Calculated properties

layered hexagonal (held flat) GaN with Be on 4.17% of the cation sites and Sn on 4.17% of the cation sites (stress-free, one quasi-random Ga44Be2Sn2N48 cell) was studied in HSE06 on r2SCAN+rVV10 geometries (remark: not checked against measurements), where its ΔE relative to wurtzite equals 464.2 meV per formula unit. Ti on the Si site in sinoite (Si₂N₂O) (total magnetic moment 1 μB for q = -1 and 2 μB for q = -2) was studied in r2SCAN meta-GGA (remark: one charge is never the lowest (negative U); the spin is unsure; one charge would lose its carrier to a band; from an extrapolated curve; such barriers missed their lab check, and real ones can be far lower), where its Marcus barrier height for electron trapping at the defect with charge -1 equals 0.32 eV. Within ωB97M-V//ωB97X-D3(BJ), the entrance complex for the Ti(CH₂)Cl₃ + H₂O abstraction channel of the gas-phase Ti(CH₃)Cl₃ + OH reaction (multiplicity = 2) (remark: not checked against measurements) is found to have a H(298 K) − ΣH(free reactants, 298 K) of -87.8 kJ mol⁻¹. the gas-phase oxidative addition TaHCp2 + SiH4 → TaH2(SiH3)Cp2 was studied in PW6B95-D3(BJ) on a saddle from the learned potential OrbMol-v2 (remark: not checked against measurements; DFT didn't confirm this saddle; strong spin-orbit coupling is left out), where its triplet-path energy of transition state 2 of 2 relative to the isolated reactants (electronic, no ZPE) equals 72.4 kJ mol⁻¹. One impact of a neutral 5 eV H atom on (100) surface of silicon, initially bare with p(2×2) buckled dimers, after addition of 10.2 chlorine atoms per square nanometer (normal incidence, aim point 0.1 Å from the highest-lying Si, line–atom distances 1.85 Å (Cl, 1.0 Å above top) and 0.10 Å (Si, at top), 0 K slab, at the peak of the force on the projectile) was studied in r2SCAN+rVV10 on r2SCAN geometries (remark: not checked against measurements; one trajectory, not a mean), where its E_pot − E_pot(slab at rest, projectile at ∞) equals 4.72 eV. Within r2SCAN meta-GGA, an O atom (bonded to 1 In and 2 Ga; 3.62 Å from the defect) at an O vacancy (charge +2; the missing O was bonded to 1 In, 1 Ga and 1 Zn; nearest metals Zn at 2.4 Å, Ga at 2.8 Å, In at 2.9 Å, Ga at 3.1 Å and Ga at 3.2 Å) in non-crystalline In–Ga–Zn oxide with [In]:[Ga]:[Zn] = 1:2:1 (remark: not checked against measurements; a learned potential made the glass; without the cell's charged background, about 0.2 eV higher per unit of positive charge; with the core hole its sign may differ) is found to have an initial-state chemical shift of the O 1s binding energy from its mean in the defect-free film of -0.08 eV and an O 1s binding energy shift in the initial-state approximation, relative to the same atom without the defect of 0.08 eV. interstitial C near the interface of nitrided SiO2 on 4H-SiC(11-20) (0.9 Å into the amorphous SiO2 from interface 2, bonded to 1 N at charge +2, bonded to 1 H + 1 O + 2 Si at charge -2) was studied in r2SCAN meta-GGA (remark: one site in one model; shallow levels aren't counted; the defect moves or rebonds away from this site), where its stable charge state in the p-type limit (EF at the top of the 4H-SiC valence band) equals 0.00 e and its thermodynamically stable charge state with the Fermi level at the 4H-SiC CBM equals -1 e. Within HSE06 hybrid DFT, nitrogen substituting for oxygen in amorphous indium gallium oxide with In:Ga = 1:5 (O position with first-shell Ga at 1.86, 1.89 Å and In at 2.08 Å in the undefected host, EF at the CB minimum, (1/2)N₂ and (1/2)O₂ as energy references) (remark: a learned potential made the glass; not checked against measurements, and a related check on crystals missed; one site in one model) is found to have a formation energy in charge state -1 of 3.54 eV.